formula	system	method	remark	length of the breaking Ir-C bond in the transition state [Å]	absolute value of the transition-state imaginary frequency, frozen slab [1/cm]	net charge on the adsorbate at the saddle point (Bader partitioning) [e]	ZPE correction to the forward barrier [eV]
reaction Ir(CH2CHCHCH2)(Cp)* → Ir(CH2CHCHCH2)* + (Cp)* on Ir(111) precovered with 5.6 NH per nm²	supercell area of 1.61 nm²	rev-vdW-DF2	the layer has a lower arrangement that the search missed; counts from the reactant's rearranged layer; the top may be too high, as its layer is in a higher form than the reactant's; the search may have missed a lower arrangement of the layer; DFT didn't follow the whole path	2.24	34	-0.04	-0.04